First-principles data

When Hf2NiAl3 [P6_3/mmc] is calculated with PBEsol, the density of states within about 0.4 eV of the Fermi level is 0.830 states/eV per atom.
When a neutral Pd vacancy defect (next to 8 Pd and 4 Zr) in LaZrPd6 [P4/mmm] (32-atom cell) is calculated with r²SCAN, the density of states within about 0.4 eV of the Fermi level is 0.185 states/eV per atom.
We ran HSE06 on Ni4Al [C2/m] and found that its density of states within about 0.4 eV of the Fermi level is 0.688 states/eV per atom.
When Nb4W2C5 [C2] is calculated with HSE06, the density of states within about 0.4 eV of the Fermi level is 0.306 states/eV per atom.